Calculated properties

Au2Ge (P6_3/mmc, no. 194) was studied in PET-OMat-S (machine-learned potential), where its enthalpy of formation equals 0.1 eV atom⁻¹.
Sc2MgO4 (R3m, no. 160) was studied in SevenNet-l3i5 (machine-learned potential), where its enthalpy of formation equals -3.2 eV atom⁻¹.
GaAlPSb (I212121) was studied in PBE, where its enthalpy of formation equals -0.3 eV atom⁻¹.
Within LDA, ScAl7N8 (Cm, no. 8) (remark: doubtful: it includes the strain energy of another functional's geometry) is found to have an enthalpy of formation of -1.8 eV atom⁻¹.
Within SevenNet-0 (machine-learned potential), AlZrTaC3 (C2/c, no. 15) is found to have an enthalpy of formation of -0.4 eV atom⁻¹.
Within LDA, Al3B5N8 (P3m1, no. 156) (remark: doubtful: it includes the strain energy of another functional's geometry) is found to have an enthalpy of formation of -0.8 eV atom⁻¹.
NiGe (F-43m, no. 216) was studied in PBEsol, where its enthalpy of formation equals 0.3 eV atom⁻¹.
Within PBE, In3V3N8 (Pm) (remark: doubtful) is found to have an enthalpy of formation of -0.2 eV atom⁻¹.
Within r²SCAN, Ti3Nb2Ru5 (P2/m, no. 10) is found to have an enthalpy of formation of -0.6 eV atom⁻¹.
Within PBE, Hf2GeO3 (P-6m2, no. 187) (remark: doubtful: it includes the strain energy of another functional's geometry) is found to have an enthalpy of formation of -1.9 eV atom⁻¹.
Within r²SCAN, RuNiAl2 (P4/mmm, no. 123) (remark: doubtful: it includes the strain energy of another functional's geometry) is found to have an enthalpy of formation of -0.8 eV atom⁻¹.
Experiment gives SrTiO3 (Pm-3m) a formation enthalpy of -1672.4 kJ/mol, or -3.4666 eV/atom (298 K). SrTiO3 (R3m, no. 160) was studied in r²SCAN, where its enthalpy of formation equals -3.5 eV atom⁻¹.
Within MACE-MPA-0 (machine-learned potential), CuZnSn4O10 (Amm2, no. 38) is found to have an enthalpy of formation of -1.6 eV atom⁻¹.
Experiment gives SrZrO3 (Pnma) a formation enthalpy of -1767.3 kJ/mol (298 K). Within MS2, SrZrO3 (Amm2, no. 38) (remark: doubtful: it includes the strain energy of another functional's geometry) is found to have an enthalpy of formation of -3.5 eV atom⁻¹.
Rb2TeO3 (C2/m, no. 12) was studied in PBE, where its enthalpy of formation equals -1.3 eV atom⁻¹.
Within PET-OMAD-S (machine-learned potential), Ta3WSi4C8 (I-4m2, no. 119) is found to have an enthalpy of formation of 0.2 eV atom⁻¹.
Within SevenNet-l3i5 (machine-learned potential), PdNiAuAg (Cm, no. 8) is found to have an enthalpy of formation of 0.0 eV atom⁻¹.
Within PBE, RhNi5Cu2Al8 (Cmmm) (remark: doubtful: it includes the strain energy of another functional's geometry) is found to have an enthalpy of formation of -0.6 eV atom⁻¹.
Within PBEsol, Tl2LiBiCl6 (P4/mmm, no. 123) is found to have an enthalpy of formation of -1.1 eV atom⁻¹.
Cd3MgSe4 (Cmmm, no. 65) was studied in PBEsol, where its enthalpy of formation equals -0.7 eV atom⁻¹.
Zr2MoRu3Si3 (Amm2, no. 38) was studied in rev-vdW-DF2, where its enthalpy of formation equals -0.7 eV atom⁻¹.
Within MACE-MPA-0 (machine-learned potential), TaPtS2Se2 (C2/m) (remark: doubtful: it includes the strain energy of another functional's geometry) is found to have an enthalpy of formation of -0.5 eV atom⁻¹.
When TiC (Fm-3m) is measured, the formation enthalpy is -184.1 kJ/mol (298.15 K, oxygen bomb calorimetry). rock salt TiC (Fm-3m, no. 225) was studied in SevenNet-l3i5 (machine-learned potential), where its enthalpy of formation equals -0.9 eV atom⁻¹.
Within PBEsol, ZnMn2S4 (Fd-3m, no. 227) is found to have an enthalpy of formation of -0.7 eV atom⁻¹.
Within PW91, Al2PSb (R3m, no. 160) is found to have an enthalpy of formation of -0.3 eV atom⁻¹.
GdCo3Si2 (Imma, no. 74) was studied in PBE+U, where its enthalpy of formation equals -0.7 eV atom⁻¹.
Within PBE, Hf3Zr2N5 (R-3m, no. 166) is found to have an enthalpy of formation of -1.8 eV atom⁻¹.
Within PBE+D3(BJ), HfSeTe (Cm, no. 8) (Cm ordering, 54% unlike pairs) is found to have an enthalpy of formation of -1.1 eV atom⁻¹.
KSc3VP4 (P-43m, no. 215) was studied in LDA, where its enthalpy of formation equals -0.7 eV atom⁻¹.
Within MACE-MPA-0 (machine-learned potential), Ni3Au (Imm2, no. 44) is found to have an enthalpy of formation of 0.2 eV atom⁻¹.
CrZrN2Cl (F222) was studied in PBEsol, where its enthalpy of formation equals -0.8 eV atom⁻¹.
Rb2PbO2 (P212121) was studied in LDA (remark: doubtful: it includes the strain energy of another functional's geometry), where its enthalpy of formation equals -1.5 eV atom⁻¹.